Compound & Space group & Method & Result \\
\hline
PdGaF6 & P-1 & DFT-r2SCAN & E(VB) − E(VB−1) in the spin channel of the valence-band maximum 0.85 eV \\
FeTe$_{2}$ & Pa-3 & DFT-r2SCAN & mean net atomic charge of Fe from Bader analysis 0.69 e; mean net atomic charge of Te from Bader analysis -0.35 e \\
LiLaTh$_{2}$N$_{4}$ & Cmcm & DFT-HSE06 & computed bandgap 1.57 eV \\
orthorhombic Cu$_{3}$Ge & - & DFT-r2SCAN & germanium electric field gradient (V$_{zz}$) 1.90 ×10²¹ V/m²; η of the EFG at Ge 0.59; Ge quadrupolar coupling constant C$_{Q}$ (absolute value) 8.99 MHz; highest zero-field quadrupole resonance frequency of the Ge nuclei 1.45 MHz \\
CsNa2CuO2 & Pnnm & DFT-HSE06 & computed bandgap 3.31 eV \\
Hg$_{2}$P$_{2}$Se$_{6}$ & C2/c & r2SCAN+rVV10 & bulk-to-shear modulus ratio 1.93; compressional wave velocity 2.67 km/s; transverse sound velocity 1.48 km/s; mean sound velocity v$_{m}$ 1.65 km/s; Debye temperature 167 K; minimum lattice thermal conductivity 0.36 W m⁻¹ K⁻¹ \\
BaPd$_{2}$Al$_{3}$ & Cmcm & DFT-r2SCAN & average QTAIM atomic volume of Ba 26.7 Å3; average QTAIM atomic volume of Pd 27.6 Å3; average QTAIM atomic volume of Al 13.1 Å3 \\
La$_{4}$AuIn$_{12}$ & Im-3m & DFT-r2SCAN & Fermi-level DOS including spin-orbit effects 0.44 per eV per atom \\